With DFT-LDA, we obtain for GaGe$_{2}$SbTe$_{5}$ (#156) a density of states N(E) averaged over approximately E$_{F}$ ± 0.2 eV of 0.297 states/eV per atom.
With DFT (PBEsol), we obtain for ordered Ga$_{0.5}$Al$_{0.5}$P$_{0.25}$As$_{0.75}$ (#115) (biaxial ε$_{∥}$ = +1%, (001) plane) (remark: without LO-TO splitting) a maximum zone-center phonon frequency (no LO-TO splitting) of 411 cm^-1.
With DFT (PBEsol), we obtain for V$_{3}$In$_{2}$N (#213) a D$_{calc}$ of 8.072 g cm⁻³, an average nearest-neighbour interatomic distance of 2.284 Å, a cell length a of 6.884 Å and an average nearest-neighbor distance at the 12-coordinate In site of 2.807 Å.
With WC, we obtain for Ru$_{7}$Si$_{4}$ (#187) an atomic volume of 14 A^3/atom.